Calculated properties

formula; case; theory; remark; Bader charge of the Zn atom [e]; sum of the Bader charges of the ligands [e]; outward displacement of the Zn atom [Å]; length of the shortest bond between Zn and a surface atom [Å]; number of remaining Zn–surface bonds
fluorinated (10-10)-oriented wurtzite ZnO, fluorine areal density 11.9×10¹⁴ cm⁻²; top Zn atom (originally bonded to 4 F and 1 O) carrying 2 CO, periodic surface cell, 1.34 nm² in area; r2SCAN+rVV10; "a state may be metastable; the surface is metastable, as it has a lower form"; 1.36; 0.17; 1.36; 1.94; 3